Formula  Space group  System  Functional  Remark  Surface energy [J/m²]  experimental value
WGeSi(100)  I4mm  6.5 Å film  DFT-PBEsol  -  2.60  -
γ-MoC(11-20)  P-6m2  8.7 Å film  DFT-PBEsol  -  3.75  -
InGa2Al2P5(100)  Imm2  3.9 Å film  DFT-PBEsol  -  0.70  -
L12 Ni3Fe(111)  Pm-3m  4.0 Å film  DFT (LDA)  -  2.56  -
TiN(001)  -  8.4 Å film  vdW-DF  doubtful: it includes the strain energy of another functional's geometry  1.34  -
In2GaAl2As5(010)  Cm  4.1 Å film  MACE-MPA-0+D3(BJ) (machine-learned potential)  -  0.69  -
LiBiO3(11-20)  R-3c  8.1 Å film  DFT-PBEsol  -  1.17  -
GaP(110)  -  3.8 Å film  DFT-PBEsol  -  0.70  surface energy 1.9 J/m² (zinc-blende, (110) face)
Ti3NbN4  I4/mmm  (100) surface, 8.6 Å film  PET-OMat-S (machine-learned potential)  -  1.01  -
TaNb2C3(10-10)  P-3m1  11.0 Å film  PET-MAD-S 1.6 (machine-learned potential)  -  3.49  -
chalcopyrite CdGeAs2(110)  -  12.6 Å film  DFT-PBE  doubtful: it includes the strain energy of another functional's geometry  0.45  -
Sn2Si3C4Ge  P3m1  (11-20) surface, 3.4 Å film  DFT-r2SCAN  doubtful: it includes the strain energy of another functional's geometry  0.97  -
ordered CaCl1.5Br0.5(11-20)  P-6m2  7.1 Å film  DFT-r2SCAN  -  0.14  -
dhcp Al  P63/mmc  (0001) surface, 16.5 Å film  DFT-PBEsol  -  0.96  Al (Fm-3m): mean surface energy 1.1 J/m² (300 K, approximate)
ordered ZnS0.8Te0.2(100)  I-4m2  3.9 Å film  DFT-PBE  doubtful: it includes the strain energy of another functional's geometry  0.26  -
GaAlN2  P3m1  (11-20) surface, 7.9 Å film  PET-OMat-S (machine-learned potential)  -  1.96  -
Cu2GaAlO4(001)  Pnnm  4.4 Å film  DFT-PBEsol  -  1.34  -
BaSe2(010)  C2/c  12.0 Å film  PW91  doubtful: it includes the strain energy of another functional's geometry  0.53  -
AgCuIn4(100)  I422  13.5 Å film  DFT-PBEsol  -  0.71  -
ZrPtSi2(100)  Pmn21  4.1 Å film  MACE-MPA-0 (machine-learned potential)  -  1.25  -
ordered Ge0.5Si0.5O2(010)  Cmmm  12.4 Å film  DFT-PBE  -  0.89  -
ordered NiGe0.5Si0.5(010)  Pmc21  16.8 Å film  PET-OMat-S (machine-learned potential)  -  1.78  -
ordered W0.5Mo0.5(010)  Cmmm  6.7 Å film  r2SCAN+rVV10  doubtful: it includes the strain energy of another functional's geometry  3.67  -
Ce2NAs(11-20)  R-3m  5.6 Å film  PET-OMat-S (machine-learned potential)  -  0.85  -